## W/o-Hf$_{0.5}$Zr$_{0.5}$O$_{2}$/W stack in short circuit ((001)-oriented Pca2_1 film, (110)-oriented metal), 8 cation planes thick, ordered alloy, bcc W strained to fit the film, abrupt single-domain model, polarization counted from cubic fluorite, with 1/2 O added for each outermost cation at its top interface, at the top electrode
PBEsol with a finer k-mesh on r²SCAN+rVV10 geometries results
remark: the same calculation in r2SCAN+rVV10 missed its lab check; includes any change in the interface's bonding
change in the interfacial barrier E$_{C}$ − E$_{F}$ on ferroelectric switching (P away from minus toward the electrode): 0.23 eV

## a shorted capacitor of polar (Pca21) Hf0.5Zr0.5O2 (001) between Nb(110) electrodes, 8 cation planes thick, ordered alloy, bcc Nb strained to fit the film, abrupt single-domain model, polarization counted from cubic fluorite
PBEsol on r²SCAN+rVV10 geometries results
remark: the same calculation in r2SCAN+rVV10 missed its lab check; includes any change in the interface's bonding
change in the interfacial barrier E$_{C}$ − E$_{F}$ on ferroelectric switching (P away from minus toward the electrode): 0.19 eV

## LaNiO$_{3}$/t-BaTiO$_{3}$ (P4mm)/LaNiO$_{3}$ (001) junction with LaO-terminated electrodes at zero bias (short circuit), TiO$_{2}$-terminated film of 17 cation planes, cubic perovskite LaNiO$_{3}$ electrodes coherently strained to the film, sharp interfaces, monodomain
PBEsol on r²SCAN+rVV10 geometries results
remark: the same calculation in r2SCAN+rVV10 missed its lab check; carriers spilled into the film in r2SCAN+rVV10, so barriers and fields reflect a pinned band edge, not the interface; includes any change in the interface's bonding
change in the interfacial barrier E$_{C}$ − E$_{F}$ on ferroelectric switching (P away from minus toward the electrode): 0.84 eV

## T-phase (P4mm) PbTiO$_{3}$ (001) layer between two grounded Pt (001) contacts, 17 cation planes thick, ending in PbO, fcc Pt strained to fit the film, abrupt single-domain model, with Sr in place of all the outermost cations at its top interface, at the top electrode
r²SCAN+rVV10 results
remark: this method missed its lab check; carriers spilled into the film in r2SCAN+rVV10, so barriers and fields reflect a pinned band edge, not the interface; includes any change in the interface's bonding
change in the interfacial barrier E$_{C}$ − E$_{F}$ on ferroelectric switching (P away from minus toward the electrode): 1.94 eV
Δφ$_{Bn}$ on switching P from pointing toward the electrode to pointing away from it, scaled to the thick-film limit: 2.45 eV
screening length λ$_{eff}$: 0.118 angstrom

## a shorted capacitor of polar (Pca21) ZrO2 (111) between W-ended WN(0001) electrodes, 6 cation planes thick, NiAs-type WN strained to fit the film, abrupt single-domain model, polarization counted from cubic fluorite
PBEsol with a finer k-mesh on r²SCAN+rVV10 geometries results
remark: the same calculation in r2SCAN+rVV10 missed its lab check; includes any change in the interface's bonding
change in the interfacial barrier E$_{C}$ − E$_{F}$ on ferroelectric switching (P away from minus toward the electrode): -0.53 eV

## a shorted capacitor of wurtzite Al0.67Sc0.33N (0001) between Pt(111) electrodes, 8 cation planes thick, ordered alloy with zigzag chains of the rarer cation, at +2% biaxial strain, fcc Pt strained to fit the film, abrupt single-domain model
PBEsol on r²SCAN+rVV10 geometries results
remark: the same calculation in r2SCAN+rVV10 missed its lab check; includes any change in the interface's bonding
change in the interfacial barrier E$_{C}$ − E$_{F}$ on ferroelectric switching (P away from minus toward the electrode): -0.10 eV

## a shorted capacitor of polar (Pca21) HfO2 (001) between Ta-ended TaN(111) electrodes, 8 cation planes thick, rock-salt TaN strained to fit the film, abrupt single-domain model, polarization counted from cubic fluorite
PBEsol on r²SCAN+rVV10 geometries results
remark: the same calculation in r2SCAN+rVV10 missed its lab check; an electrode reconstructed; includes any change in the interface's bonding
change in the interfacial barrier E$_{C}$ − E$_{F}$ on ferroelectric switching (P away from minus toward the electrode): -0.61 eV

## Ru/o-Hf$_{0.5}$Zr$_{0.5}$O$_{2}$/Ru stack in short circuit ((111)-oriented Pca2_1 film, (0001)-oriented metal), 6 cation planes thick, ordered alloy, hcp Ru strained to fit the film, abrupt single-domain model, polarization counted from cubic fluorite, with 1/4 O added for each outermost cation at its top interface, at the top electrode
LDA on r²SCAN+rVV10 geometries results
remark: the same calculation in r2SCAN+rVV10 missed its lab check; includes any change in the interface's bonding
change in the interfacial barrier E$_{C}$ − E$_{F}$ on ferroelectric switching (P away from minus toward the electrode): -0.05 eV

## t-BaTiO$_{3}$(001) (space group P4mm) between Ir-terminated IrAl(001) electrodes in short circuit, 17 cation layers, TiO$_{2}$-terminated, CsCl-type IrAl strained to match the film, abrupt interfaces, single domain
LDA on r²SCAN+rVV10 geometries results
remark: the same calculation in r2SCAN+rVV10 missed its lab check; the electrode is strained by up to 6.2%; carriers spilled into the film in r2SCAN+rVV10, so barriers and fields reflect a pinned band edge, not the interface; includes any change in the interface's bonding
change in the interfacial barrier E$_{C}$ − E$_{F}$ on ferroelectric switching (P away from minus toward the electrode): 0.42 eV

## Mo/o-Hf$_{0.5}$Zr$_{0.5}$O$_{2}$/Mo stack in short circuit ((001)-oriented Pca2_1 film, (110)-oriented metal), single-domain ordered alloy film of 8 cation planes at a biaxial strain of -1%, atomically sharp contacts to bcc molybdenum strained to match it, polarization with respect to the cubic fluorite phase
TASK on r²SCAN+rVV10 geometries results
remark: the same calculation in r2SCAN+rVV10 missed its lab check; includes any change in the interface's bonding
change in the interfacial barrier E$_{C}$ − E$_{F}$ on ferroelectric switching (P away from minus toward the electrode): 0.01 eV

## zero-bias junction of w-GaN(0001) with Ti-terminated TiC(111) on both sides, 8 cation layers thick, rock-salt TiC strained to match the film, abrupt interfaces, single domain
r²SCAN+rVV10 results
remark: this method missed its lab check; a band edge is near the Fermi level in r2SCAN+rVV10, so carriers may spill into the film; includes any change in the interface's bonding
change in the interfacial barrier E$_{C}$ − E$_{F}$ on ferroelectric switching (P away from minus toward the electrode): -0.94 eV
Δφ$_{Bn}$ on switching P from pointing toward the electrode to pointing away from it, scaled to the thick-film limit: -0.91 eV
screening length λ$_{eff}$: -0.030 angstrom

## short-circuited SrVO$_{3}$(001)/Hf$_{0.5}$Zr$_{0.5}$O$_{2}$(001)/SrVO$_{3}$(001) capacitor with a polar Pca2_1 film and VO$_{2}$-terminated electrodes, 8 cation planes thick, ordered alloy, cubic perovskite SrVO3 strained to fit the film, abrupt single-domain model, polarization counted from cubic fluorite
r²SCAN+rVV10 results
remark: this method missed its lab check; the electrode is strained by up to 6.8%; an electrode reconstructed; sensitive to spin; includes any change in the interface's bonding
change in the interfacial barrier E$_{C}$ − E$_{F}$ on ferroelectric switching (P away from minus toward the electrode): -0.05 eV
Δφ$_{Bn}$ on switching P from pointing toward the electrode to pointing away from it, scaled to the thick-film limit: -0.05 eV
screening length λ$_{eff}$: -0.004 angstrom